DFT results

r²SCAN gives neutral H in an interstitial position (H(i)) in orthorhombic CaPtPb2O6 (space group Cmmm, #65) (30 atoms/cell) a largest displacement of a host atom of 0.028 Å.
r²SCAN predicts that neutral H in an interstitial position (H(i)) in trigonal ordered Ga0.5Al0.5P (space group P3m1, #156) (36 atoms/cell) has a largest displacement of a host atom of 0.468 Å.
r²SCAN predicts that neutral C in an interstitial position (C(i)) in monoclinic FeIr2 (space group C2/c, #15) (48 atoms/cell) has a largest displacement of a host atom of 0.124 Å.
r²SCAN predicts that neutral interstitial Sb (Sb(i)) in rhombohedral InGa5Sb6 (space group R3, #146) (24 atoms/cell) has a largest displacement of a host atom of 2.203 Å.
r²SCAN gives neutral N in an interstitial position (N(i)) in tetragonal MgZrGa2 (space group P4/mmm, #123) (32 atoms/cell) a largest displacement of a host atom of 0.103 Å.
PBEsol predicts that a neutral C-on-B antisite defect (C(B)) in rhombohedral PuB2C (space group R-3m, #166) (24 atoms/cell) has a largest displacement of a host atom of 0.114 Å.
r²SCAN predicts that neutral interstitial Zr (Zr(i)) in tetragonal ZrTaV2Ge2 (space group P4mm, #99) (24 atoms/cell) has a largest displacement of a host atom of 0.771 Å.
r²SCAN predicts that neutral O in an interstitial position (O(i)) in orthorhombic dimolybdenum carbide (space group Pnnm, #58) (24 atoms/cell) has a largest displacement of a host atom of 0.155 Å.